First-principles data

G0W0@ωB97X-D3(BJ)//ωB97X-D3(BJ) predicts that gaseous SiI(NMe2)3 (name: tris(dimethylamino)iodosilane) has a binding energy of occupied level 7 (counted from the highest, with levels of like energy grouped) of 13.9 eV, a binding energy of occupied level 8 (counted from the highest, with levels of like energy grouped) of 15.2 eV, a binding energy of occupied level 9 (counted from the highest, with levels of like energy grouped) of 15.5 eV, a binding energy of occupied level 10 (counted from the highest, with levels of like energy grouped) of 15.7 eV, a binding energy of occupied level 11 (counted from the highest, with levels of like energy grouped) of 16.4 eV and a binding energy of occupied level 12 (counted from the highest, with levels of like energy grouped) of 17.4 eV.
r²SCAN+rVV10 with PBEsol's Born charges and ε∞ gives perovskite BaTiO3 with 1 Pb for Ba in 8 formula units (stress-free, space group R3m, pseudocubic axes a ≤ b ≤ c, single domain at 0 K and fixed strain) (remark: this method missed its lab check; the cell is polar, so this may be a frozen ferroelectric's response) a mean static permittivity of 64.5, a static permittivity along a of 64.5, a static permittivity along b of 64.5 and a static permittivity along c of 64.5.
PBEsol ΔSCF on r²SCAN+rVV10 geometries predicts that an N atom (bonded to C and Ta, and to Mo of the surface) of intact adsorbed Ta(NtBu)(NEt2)3 on bare Mo(110) surface (surface coverage 0.65 nm⁻²) (remark: its lab check passed, but had no case like this) has a core-level N 1s binding energy (from the Fermi level, calibrated to one measured line) of 397.15 eV.
harmonic transition-state theory on rev-vdW-DF2 gives the reaction Ir(cyclo[CCH2CH2CHCHCH2CH2CH])(EtCp)* → Ir(EtCp)* + cyclo[CCH2CH2CHCHCH2CH2CH]* on Ir(111) (remark: this method missed its lab check on barriers; an adsorbate's ring lies on the surface, and has nearly left its metal; no saddle was found on the path) a log10 of the forward rate constant in s⁻¹ (200 °C) of 0.2, a log10 of the forward rate constant in s⁻¹ (300 °C) of 2.8 and a log10 of the forward rate constant in s⁻¹ (400 °C) of 4.6.
r²SCAN on r²SCAN+rVV10 geometries predicts that a B atom (in BCl2; bonded to 2 Cl, and to O of the surface) of the adsorbed product of the step BCl3 → BCl2* + Cl* on clean α-Al₂O₃(0001) (surface coverage 0.73 nm⁻²) (remark: the product may have lower forms; less sure, as electrons probably drifted into a level that the hole pulls down) has a Bader charge of B (with the core hole, counting its charge) of 1.17 e and an adsorbate's gain of Bader electrons with the core hole (which overstates the charge transfer) of 0.65.
PBEsol + Landauer transport predicts that a Σ = 13 (431)[1̄11] symmetrical tilt grain boundary decorated with nickel in face-centred cubic Cu (substitutional solute on the Cu site, 1.02 atoms nm⁻²) (remark: the same calculation in r2SCAN missed its lab check on pure metals' clean boundaries; the solute hardly binds there; the solute's site lies off the boundary plane; may not be converged) has a specific resistance added to the clean boundary's of 0.010 fΩ m², a specific resistance of 0.151 fΩ m², a mean electron reflection probability of 14.9 % and a Landauer conductance per area of 0.9852 ×10¹⁵ S/m².
HSE06 (partly with r²SCAN force constants) + T-matrix and Boltzmann transport gives interstitial C in zinc-blende GaP [F-43m] (charge +1, 1 unpaired electron, no free-carrier scattering, 1e20 defects/cm³) (remark: the same calculation in r2SCAN missed its lab check on dopants that give free carriers; the defect's scattering is probably a little low; leaves out scattering by the defect's spin or reorientation; from a small supercell, whose images affect the defect strongly) a lattice thermal conductivity at 300 K (free paths limited by boundaries to 20 nm) of 6.27 W/(m K), a lattice thermal conductivity at 300 K (free paths limited by boundaries to 100 nm) of 12.5 W/(m K) and a lattice thermal conductivity at 300 K (free paths limited by boundaries to 1000 nm) of 21.8 W/(m K).
PBEsol ΔSCF on HSE06 geometries predicts that a C atom (bonded to 1 F at 1.42 Å and 3 Si at 1.87 to 1.89 Å; bonded to the added F; 0.9 Å into the 4H-SiC from the interface at the C face (000-1) of 4H-SiC) at a C dangling bond (backed by three Si) with added F (charge 0; 0.2 Å into the 4H-SiC from the interface at the C face (000-1) of 4H-SiC) in a stack of SiO₂ on the (0001) and (000-1) surfaces of 4H-SiC (remark: atoms' shifts narrowly missed their lab check; one small model of the interface) has a core-level C 1s binding-energy shift (relative to the same atom without the defect) of 1.90 eV, an initial-state part of the C 1s shift (relative to the same atom without the defect) of 1.91 eV and a final-state (screening) part of the C 1s shift (relative to the same atom without the defect) of -0.01 eV.
RPBE//rev-vdW-DF2 predicts that CHCHCCHCHCHCCH* dissociation to CHCHCCHCHCHCC* + H* at the (100) surface of rhodium (remark: not checked against measurements) has a reaction energy (each species adsorbed separately) of 0.27 eV.
r²SCAN-D4//ωB97X-D3(BJ) gives an oxidative-addition intermediate for NiCl₂(g) + N₂H₄(g) → Ni(NH₂)₂Cl₂(g) (triplet, both the breaking and the forming bonds present) (remark: not checked against measurements) an enthalpy at 298 K relative to the separated reactants of -116.6 kJ/mol.
RPBE on rescaled rev-vdW-DF2 geometries predicts that N out-diffusion at Sc-terminated ScSi(010) (axes c < a < b, 1.7×10¹⁴ N atoms/cm², most stable site 0–2.15 Å deep → most stable site on the surface) (remark: not checked against measurements) has an overall barrier (without zero-point energy) of 1.18 eV.
rev-vdW-DF2 predicts that the band of the rock of CH3 bonded to Si (the higher in wavenumber of 2 such; 2 modes per cell) at the reacting site after the step O-H* + O-SiMe2(NMe2)* → (O)2SiMe2* + HNMe2 (earlier: SiMe2(NMe2)2 binds at O-H and loses NMe2 as HNMe2) on amorphous InGaZnO₄ with a surface OH density of 6.9 nm⁻² (in-plane cell area of 1.2 nm²) (remark: such values missed their lab check in r2SCAN+rVV10; one small patch, and a learned potential made the glass; the product may have lower forms) has a harmonic wavenumber (intensity-weighted mean) of 814 cm-1.
DFT-r2SCAN gives an In atom (neighbours O at 2.12, 2.12, 2.19, 2.22, 2.24 and 2.49 Å; nearest metal Ga at 3.13 Å) in a-In–Ga–Zn–O with cation ratio In:Ga:Zn = 3:2:1 (undefected host, quenched structure no. 3) (remark: not checked against measurements; a learned potential made the glass) an initial-state In 1s binding-energy shift (relative to its element's mean in the defect-free film) of 0.31 eV.
ωB97M-V/SMD//B3LYP-D4 with 12 explicit outer waters gives [SiO₂(OH)₂]2- + C₇H₆O₃ = [SiO(C₇H₄O₃)(OH)₂]2- + H₂O (aqueous) (ligand, in any protonation state: salicylate) (remark: not checked against measurements, and ωB97M-V/SMD's mean absolute error on binding constants is 2.5 log units) a log10 of the equilibrium constant at 25 °C of 5.6 and a standard Gibbs energy of reaction at 25 °C of -32.2 kJ/mol.
HSE06 ΔSCF on r²SCAN geometries gives Mg on the Sc site neighboring an O monovacancy (Mg_Sc–V_O) in cubic scandium sesquioxide [Ia3̄, cubic] (charge +1, on the Sc site with 6 O at 2.08 to 2.16 Å, atom: Sc with 5 O at 1.97 to 2.10 Å, 2.3 Å from the defect) (remark: such values missed their lab check, which had only other elements) a core-level Sc 2p binding-energy shift (relative to the same site in the perfect crystal) of 0.20 eV and a core-level Sc 2p binding-energy shift (relative to the mean over Sc's sites in the perfect crystal) of 0.29 eV.
r²SCAN+rVV10 predicts that a shorted capacitor of wurtzite Al0.67Sc0.33N (0001) on Ti-ended TiN(111) and under W(110) (8 cation planes thick, ordered alloy with zigzag chains of the rarer cation, rock-salt TiN and bcc W strained to fit the film, abrupt single-domain model, polarized away from the top interface, at the interface that the polarization points away from) (remark: not checked against measurements; the bottom electrode is strained by up to 5.6%) has an areal density of contacts from the film's N to the electrode's W of 18.1 per nm², a shortest length of contacts from the film's N to the electrode's W of 2.05 Å, a mean length of contacts from the film's N to the electrode's W of 2.30 Å, an areal density of contacts from the film's Al to the electrode's W of 18.1 per nm², a shortest length of contacts from the film's Al to the electrode's W of 2.68 Å and a mean length of contacts from the film's Al to the electrode's W of 3.05 Å.
HSE06 on r²SCAN geometries gives an In atom (bonded to 6 O at 2.11 to 2.30 Å) in amorphous indium-gallium oxide (3:1 In:Ga) (undefected host, quenched structure no. 8) (remark: such values missed their lab check, which had only other elements; a learned potential made the glass) a quadrupole coupling C_Q of ¹¹⁵In of -137 MHz.
ωB97M-V/SMD//B3LYP-D4 gives the wet-etch reaction in which liquid water breaks the Ge-Ge bond of germanium modeled as a Ge(GeH₃)(OH)₂-GeH₃ cluster (adduct-free direct route in pure H₂O, 2 explicit waters in addition to the reactants) (remark: this method missed its lab check) an electronic energy of the reactant complex relative to the separated reactants of -39.9 kJ/mol, an electronic energy of the first transition state relative to the separated reactants (Ge-O forms, Ge-Ge breaks and H transfer) of 95.2 kJ/mol, an electronic energy of the intermediate relative to the separated reactants (with the bond broken and a new group on the center) of 83.9 kJ/mol, an electronic energy of the second transition state relative to the separated reactants (H transfer) of 85.5 kJ/mol and an electronic energy of the product complex relative to the separated reactants of -40.2 kJ/mol.
LC-ωPBE-D3(BJ)/SMD//B3LYP-D4 gives the aqueous oxidation of the Si-Ge bond of Si(GeH3)(OH)2-GeH3 (a cluster model of SiGe) by H2SO5 (3 further explicit waters, etchant at 1 mol/L, its parts already together, multistep oxidation) (remark: this method missed its lab check) a Gibbs energy of the reactant complex relative to the separated reactants (25 °C) of 8.6 kJ/mol, a Gibbs energy of the first transition state relative to the separated reactants (Si-O forms and H transfer, 25 °C) of 54.5 kJ/mol, a Gibbs energy of the intermediate relative to the separated reactants (adduct, 25 °C) of 47.1 kJ/mol, a Gibbs energy of the second transition state relative to the separated reactants (Ge-O forms, Si-Ge breaks, O-O breaks and 2 H transfers, 25 °C) of 89.6 kJ/mol and a Gibbs energy of the product complex relative to the separated reactants (25 °C) of -474.1 kJ/mol.
rev-vdW-DF2 gives SiCl4 adsorbed on Si-terminated tetragonal MoSi2(112) precovered with 6.5 Br per nm² (1.24 nm² cell) (remark: the surface itself rearranges; the layer has a lower arrangement that the search missed) a net Bader charge on the adsorbate of 0.00 e, a work function change on adsorption of -0.05 eV and a highest harmonic wavenumber of the adsorbate of 594 cm-1.
DFT-HSE06 gives Fe on the Al site (Fe_Al) in InAl₃P₄ [P4̄3m, cubic] (alloy with an ordered atomic arrangement) (remark: this method missed its lab check) a highest stable charge of 0.00 e and a lowest stable charge of -1 e.
DFT-PBEsol predicts that randomly placed interstitial F atoms in Ta [Im-3m] (3.0 per 100 lattice sites) has a root-mean-square displacement of the atoms from their lattice sites of 0.12 Å, a largest principal strain against the perfect crystal at equal volume (in any cell, uncertain by up to 2 points) of 0.3 % and a mean number of Ta neighbors of an interstitial of 5.4.
DFT-r2SCAN predicts that an O atom (bonded to 2 In and 2 Ga at 1.86 to 2.47 Å) in a-In–Ga–Zn–O with cation ratio In:Ga:Zn = 2:3:1 (undefected host, quenched structure no. 8) (remark: such values missed their lab check; a learned potential made the glass) has a quadrupole coupling C_Q of ¹⁷O of -3.09 MHz and a field-gradient asymmetry η of 0.55.
DD-r²SCAN + one-dimensional multiphonon theory with HSE06 coupling predicts that Ta on the Ti site (Ta_Ti) in rutile (titanium(IV) oxide) (total magnetization (μB): 0 for q = +1, 1 for q = 0) (remark: depends on the cell's size; other routes probably dominate; such values missed their lab check badly, and real capture can be far faster) has a direct multiphonon capture cross-section at 300 K (electron capture at charge +1) of 6.4e-15 cm².
DFT-PBEsol predicts that the band of the rock of SiH3 bonded to Si (2 modes per cell) at the reacting site after the step Si2H6(g) → SiH3* + SiH3* (at the two atoms of one dimer (bare Si and bare C)) on otherwise H-passivated Si(001)-(2×1) surface (in-plane cell area of 2.4 nm²) (remark: not checked against measurements; the product may have lower forms) has an infrared intensity (per cell, field normal to the surface) of 0.0 km/mol.
RPBE//rev-vdW-DF2 gives the step TiCl₄* + SiCl₃* → TiCl₃* + SiCl₄* on the Si/Ti-terminated (131) facet of C54-TiSi₂ (axes a < b < c) (remark: further bonds break past the saddle) an activation barrier from the separately adsorbed reactants of 1.42 eV.
PBE0-D3(BJ)/SMD//B3LYP-D4 gives Si-Cl bond cleavage in Si(SiH₃)₃-Cl (cluster model of halogen-etched Si) by aqueous OH⁻ (6 additional explicit waters, etchant concentration 1 mol/L, associative mechanism, alternative to the lowest-energy path located) (remark: this method missed its lab check; rough, as a constrained structure stands in for a saddle) a Gibbs energy barrier at 25 °C (largest rise from the reactants or any minimum reached first) of 33.9 kJ/mol.
r²SCAN+rVV10 gives a V atom (in C4H13N2OV; bonded to 2 N and O, and to O of the surface) of the adsorbed product of the step O-V(NMe2)3* + H2O → O-V(NMe2)2(OH)* + HNMe2 (earlier: V(NMe2)4 binds at O-H and loses NMe2 as HNMe2) on (101) surface of α-cristobalite SiO₂ with a single-silanol density of 4.9 nm⁻² (surface coverage 0.61 nm⁻²) (remark: the product may have lower forms) a bond length V-N of 1.82 Å, a bond length V-O of 1.89 Å, a bond length V-O (to the surface) of 1.81 Å and a height above the adsorbate-free surface's top heavy atom of 1.3 Å.
DFT-r2SCAN predicts that an O atom (neighbours Ga at 1.86 Å (which has 4 O), In at 2.07 Å (6 O), In at 2.09 Å (5 O)) in a-In–Ga–Zn–O with cation ratio In:Ga:Zn = 1:1:2 (undefected host, quenched structure no. 8) (remark: not checked against measurements; a learned potential made the glass) has an initial-state O 1s binding-energy shift (relative to its element's mean in the defect-free film) of 0.07 eV.
transition-state theory on ωB97M-V//r²SCAN+rVV10 gives the reaction H* + H* → H2(g) (recombinative desorption) at two top atoms that face each other across a trough (Ga-H and As-H) on otherwise bare GaAs(110) (A = 1.35 nm² per surface cell) (remark: r2SCAN+rVV10 missed its lab check on barriers) a log10 of the rate constant of crossing the barrier in s⁻¹ (400 °C) of 5.9, a log10 of the rate constant of crossing the barrier in s⁻¹ (550 °C) of 7.2 and a log10 of the rate constant of crossing the barrier in s⁻¹ (700 °C) of 8.1.
PBEsol + defect scattering theory predicts that an added Sc atom in ScAl [Pm-3m] (having taken the site of one Al, which it pushed off) (remark: not checked against measurements; may not be converged with the cell's size; less reliable, as a host atom has left its site; may depend on the cell's size; it's magnetic in only some functionals) has a residual resistivity in the dilute limit of 47.7 μΩ cm per at.%.
DFT (LDA) predicts that polar o-ZrO₂ co-doped with cation-site Al (3.12%) and anion-site H (1.56%) (stress-free, one SQS (Zr₃₁AlO₆₃H), homogeneous switching, polar layers become spacers and spacers become polar) (remark: the same calculation in r2SCAN+rVV10 missed its lab check; real films switch at far lower fields) has an intrinsic coercive field from the path's steepest slope (forward) of 9.8 MV/cm and an intrinsic coercive field from the path's steepest slope (backward) of 7.9 MV/cm.